DFT results

Calculations on a C atom (in C5H5Ni; bonded to H, 2 C and Ni; one of 5 alike) of the adsorbed product of the step O-H* + NiCp2 → O-Ni(C5H5)* + CpH on α-cristobalite SiO2(101) with 4.9 single silanols per nm² (coverage 0.61 per nm²) with r2SCAN on r2SCAN+rVV10 geometries (remark: the product may have lower forms) yield a C Bader charge (ground state) of -0.17 e, a Bader charge of C with the core hole (hole charge included) of -1.22 e, a ΔN_Bader of the adsorbate (core-hole state minus ground state, overestimates charge transfer) of 0.16 and a spread of initial-state C 1s binding-energy shifts over like sites (maximum minus minimum) of 0.14 eV.